Simulation summary

Formula & Symmetry & Theory & Result \\
\hline
LiAg$_{5}$Au$_{4}$ & Cmmm & DFT (r2SCAN) & average volume per atom 17.0 Å^3/atom \\
3R-YCuO$_{2}$ & - & r2SCAN+U & net magnetic moment μ 0.00 Bohr magnetons per atom \\